DFT results

r²SCAN+rVV10 on rescaled rev-vdW-DF2 geometries gives Ru substituting for one Ni atom at a depth of 1.4 Å in Al-terminated NiAl(100) (remark: the same calculation in rev-vdW-DF2 missed its lab check on pure metals; the clean slab may be magnetic) a substitution energy (Ru taken from solid Ru, Ni returned to ferromagnetic solid Ni) of -0.34 eV.
rev-vdW-DF2 predicts that the I_Si defect 0.7 Å beneath the Si/Ti-terminated (210) surface of TiSi (axes b < c < a, I relaxes off the site) (remark: this method missed its lab check on pure metals) has a substitution energy (I taken from gaseous HI minus ½ H2, Si returned to solid Si) of -0.05 eV and a segregation energy (from the like site 5.0 Å deep, negative if this site is favored) of -3.65 eV.
BEEF-vdW on rescaled rev-vdW-DF2 geometries gives a single Ga-for-Ti substitution 0.2 Å under the mixed Si–Ti termination of Ti₅Si₃(0001) (remark: the same calculation in rev-vdW-DF2 missed its lab check on pure metals) a substitution energy (Ga taken from gaseous GaH3 minus 3/2 H2, Ti returned to solid Ti) of -1.14 eV and a segregation energy (from the like site 5.1 Å deep, negative if this site is favored) of -1.56 eV.
RPBE on rescaled rev-vdW-DF2 geometries predicts that Rh substituting for one Ti atom 2.8 Å beneath the Si/Ti-terminated (131) surface of C54 TiSi₂ (axes a < b < c) (remark: the same calculation in rev-vdW-DF2 missed its lab check on pure metals) has a substitution energy (Rh taken from solid Rh, Ti returned to solid Ti) of 0.53 eV and a segregation energy (from the like site 4.6 Å deep, negative if this site is favored) of 0.25 eV.
rev-vdW-DF2 predicts that Zr in place of one Ti atom 2.2 Å below the TiN(100) surface (remark: this method missed its lab check on pure metals) has a substitution energy (Zr taken from solid Zr, Ti returned to solid Ti) of 0.73 eV and a segregation energy (from the like site 4.2 Å deep, negative if this site is favored) of 0.19 eV.
BEEF-vdW on rescaled rev-vdW-DF2 geometries gives antisite Sc (Si site, 5.4 Å deep) in Sc-terminated ScSi(010) (axes c < a < b) (remark: the same calculation in rev-vdW-DF2 missed its lab check on pure metals; run without spin, though it may be magnetic) a substitution energy (Sc taken from solid Sc, Si returned to solid Si) of 3.12 eV.
BEEF-vdW on rescaled rev-vdW-DF2 geometries gives substitutional Pd at the Mo site 2.3 Å below the Mo/Si-terminated (110) surface of tetragonal MoSi₂ (remark: the same calculation in rev-vdW-DF2 missed its lab check on pure metals) a substitution energy (Pd taken from solid Pd, Mo returned to solid Mo) of 1.87 eV and a segregation energy (from the like site 4.6 Å deep, negative if this site is favored) of -0.33 eV.